{"compound": "SrYAuSe3", "space_group": "P21/m", "method": "r²SCAN+rVV10", "elastic constant C46 [GPa]": 1.7}
{"compound": "Mn2TiV3(PO4)6", "space_group": "P1", "method": "r²SCAN+U", "elastic constant C11 [GPa]": 199, "elastic constant C12 [GPa]": 113, "elastic constant C13 [GPa]": 97.9, "elastic constant C22 [GPa]": 206, "elastic constant C23 [GPa]": 111, "elastic constant C33 [GPa]": 226}
{"compound": "Cu2Si", "space_group": "Cmmm", "method": "r²SCAN", "elastic constant C11 [GPa]": 234, "elastic constant C12 [GPa]": 117, "elastic constant C13 [GPa]": 119, "elastic constant C22 [GPa]": 237, "elastic constant C23 [GPa]": 109, "elastic constant C33 [GPa]": 233}
{"compound": "CuNiS4", "space_group": "C2/c", "method": "r²SCAN+rVV10", "elastic constant C11 [GPa]": 187, "elastic constant C12 [GPa]": 26.8, "elastic constant C13 [GPa]": 27.6, "elastic constant C22 [GPa]": 15.3, "elastic constant C23 [GPa]": 19.5, "elastic constant C33 [GPa]": 198}
{"compound": "CaYAu4Zn2", "space_group": "P4/mmm", "method": "r²SCAN", "remark": "elastically unstable", "elastic constant C11 [GPa]": 73.2, "elastic constant C12 [GPa]": 105, "elastic constant C13 [GPa]": 77.7, "elastic constant C33 [GPa]": 99.6, "elastic constant C44 [GPa]": -16.6, "elastic constant C66 [GPa]": 11.1}
{"compound": "Hf3Zr2Pt2", "space_group": "C2/m", "method": "r²SCAN", "elastic constant C44 [GPa]": 36.6, "elastic constant C55 [GPa]": 39.9, "elastic constant C66 [GPa]": 42.1, "elastic constant C15 [GPa]": 2.1, "elastic constant C25 [GPa]": -0.4, "elastic constant C35 [GPa]": 3.0}
{"compound": "RhAsSe", "space_group": "Pca21", "method": "r²SCAN", "elastic constant C11 [GPa]": 304, "elastic constant C12 [GPa]": 61.8, "elastic constant C13 [GPa]": 62.6, "elastic constant C22 [GPa]": 296, "elastic constant C23 [GPa]": 59.8, "elastic constant C33 [GPa]": 307}
{"compound": "Sc5Ge2Te2", "space_group": "Cmce", "method": "r²SCAN", "elastic constant C11 [GPa]": 139, "elastic constant C12 [GPa]": 41.6, "elastic constant C13 [GPa]": 42.9, "elastic constant C22 [GPa]": 145, "elastic constant C23 [GPa]": 22.1, "elastic constant C33 [GPa]": 144}